Within DFT (r2SCAN), Ga₂Al₃As₄Sb (Imm2) is found to have a formation energy from the elements of -0.5 eV per atom.
Within r2SCAN+SOC, Mo3CAs (Cmcm) is found to have a formation energy from the elements of -0.1 eV per atom.
Mn4BC (P4/mbm) was studied in hybrid DFT (HSE06), where its mean atomic volume equals 8 Å3/atom.
Within DFT (r2SCAN), RbScTe2 (P63/mmc) is found to have a formation energy from the elements of -1.5 eV per atom.
Within HSE06+D3, CSe₂ (P4₂/mnm) (at 0.5 GPa) is found to have a calculated minimum direct energy gap of 2.966 eV, an elastic stiffness coefficient c11 of 5.82 GPa, an elastic stiffness coefficient c12 of 6.23 GPa, an elastic stiffness coefficient c13 of 4.51 GPa, an elastic stiffness coefficient c33 of 7.22 GPa and an elastic stiffness coefficient c44 of 1.79 GPa.
SiH₃Br (Cmc2₁) was studied in HSE06+D3, where its calculated minimum direct energy gap equals 6.162 eV and its orientationally averaged effective hole mass (harmonic average) equals 1.550 m0.
Fe₆NO (R3̄) was studied in PET-OMat-S (machine-learned potential), where its elastic stiffness coefficient c44 equals 27.75 GPa, its Poisson's ratio (Hill) equals 0.325, its vL (polycrystal) equals 4.461 km/s, its aggregate shear-wave velocity VS equals 2.273 km/s and its Debye temperature ΘD from the average sound velocity equals 320.5 K.
Mg₂Zn₄Se₅Te (Cm) (-1% biaxial strain in the (100) plane) was studied in M11, where its calculated band-gap energy equals 7.1 eV.
Within HISS, Sr₂AsI (R3̄m) is found to have an elastic stiffness coefficient c13 of 16.26 GPa, an elastic stiffness coefficient c33 of 43.44 GPa, an elastic stiffness coefficient c44 of 16.21 GPa, a Poisson's ratio (Hill) of 0.240, a vL (polycrystal) of 3.497 km/s and an aggregate shear-wave velocity VS of 2.045 km/s.
Within MACE-MPA-0 (machine-learned potential), Rh₃AgCu₂Al₂ (Pmmm) is found to have a formation energy from the elements of -0.4 eV per atom.
NaMg₂AlSeS₃ (Cm) was studied in DFT (PBEsol), where its electron effective mass equals 0.25 m0.
Within MACE-MPA-0 (machine-learned potential), Sr₅N₂Se₂ (C2/m) is found to have a formation energy from the elements of -1.1 eV per atom.